First-principles data

Within DFT-LDA, corundum-type In2O3 [R-3c] (+1.5% biaxial strain in the (11-20) plane, other dimensions held) is found to have a calculated minimum direct band gap of 0.948 eV. When unstrained In2O3 (bixbyite, Ia-3) is measured, the optical gap is 3.71 eV.